Computed values

Q: What does r2SCANh give for monoclinic Zn3Mo2O9 [P2_1/m, no. 11]?
A: The electronic permittivity is 3.32, the lowest optical vibration at Γ is 61 cm⁻¹ and the highest vibration at Γ, with the longitudinal shift is 1029 cm⁻¹.

Task: estimate the PBE0 result for tetragonal Sc2MoO6 [P4_2/mnm, no. 136].
Answer: electronic permittivity 4.97, lowest optical vibration at Γ -33 cm⁻¹ and highest vibration at Γ, with the longitudinal shift 858 cm⁻¹